Simulation summary

At the DFT-PBE level, MoW2 (P-3m1) shows a density of states within about 0.2 eV of the Fermi energy of 0.490 states/eV per atom and a ⟨v_F⟩ of 8.017 10⁵ m/s.
At the DFT-PBEsol level, a sheet of Ta2SiSe2 (on the lattice of Ta2SiS2) shows a density of states within about 0.2 eV of the Fermi energy of 0.324 states/eV per atom.